* Pb2UF8 (I4/mmm, no. 139): r2SCAN+U magnetisation 0.12 T
* Sr4SbTe2Br (I4/mmm, no. 139): r2SCAN+rVV10 field gradient Vzz (Sb) -5.38 ×10²¹ V/m², field gradient's asymmetry (Sb) 0.00, quadrupole coupling size (Sb) 70.7 MHz, highest NQR line (Sb) 21.2 MHz, field gradient Vzz (Te) 1.69 ×10²¹ V/m², field gradient's asymmetry (Te) 0.00
* NH4NiPO4·H2O (Pmn21): HSE calculated band gap 5.7 eV
* Au4Br3Cl (Cmm2): r2SCAN+rVV10 formation energy -0.2 eV/atom
* SrF4 (C2/m, no. 12): r²SCAN elastic constant (C44) 21.1 GPa, elastic constant (C55) 38.5 GPa, elastic constant (C66) 36.6 GPa, elastic constant (C15) -50.5 GPa, elastic constant (C25) 4.5 GPa, elastic constant (C35) -15.3 GPa
* Ta3Rh (P4/mmm, no. 123): r²SCAN mean Bader charge (Ta) 0.43 e, mean Bader charge (Rh) -1.30 e
* CrMnPd6 (P4/mmm, no. 123): r²SCAN shear modulus 59.5 GPa, Young's modulus 159 GPa, Poisson ratio 0.34, density 10.4 g/cm³, hydrostatic bulk modulus 164 GPa, universal anisotropy index 1.2
* ZnMn4N3 (P63/mmc, no. 194): r²SCAN volume 11 Å³/atom